First-principles data

With r2SCAN+rVV10, we obtain for Rb₂Ba₅Hf₂O₈ (I4mm, tetragonal) an energy of formation of a 5 nm nanocrystal of -2.718 eV/atom.